compound	symmetry	system	functional	remark	result
Zn2ThSe4	Cccm	-	r2SCAN+rVV10	-	energy of formation -1.3 eV per atom
RaTiO3	R3m	-	r2SCAN	-	energy given off on taking up solid Si 0.68 eV per Si atom; mass that the first step takes up as Si 5.5 %
LiB2	P6/mmm	-	r2SCAN	-	shear modulus 73 GPa; Young's modulus 178 GPa
YMnGe	Pnma	-	r2SCAN	-	largest atomic moment 3.81 μB; magnetisation 0.00 T; size of the spin polarisation at Fermi level 0.0 %; lead of parallel spins over the best other order -70 meV per magnetic atom
CsBi2Br7	P-1	-	HSEsol	-	volume 37 Å³ per atom
CoGeO3	Fdd2	-	r2SCAN+U	the magnetic order is undecided	net moment 0.6 μB per atom
Hf5GaTe2	I4/mcm	-	r2SCAN+rVV10	-	net moment 0.0 μB per atom
CuMnF4	I4/mcm	compare: mixture	PBEsol	-	volume in PBEsol 11.03 Å³ per atom; formation energy in PBEsol -1.851 eV per atom; largest moment on an atom in PBEsol 4.17 μB